Computed values

According to PBE, Ta2MoCd (Fm-3m) has a frequency of the lowest Γ-point optical mode (negative values denote imaginary frequencies) of 108.3 cm-1. At the LDA level, SnGeBi4Se8 (C2/m) shows a frequency of the lowest Γ-point optical mode (negative values denote imaginary frequencies) of 35.63 cm-1.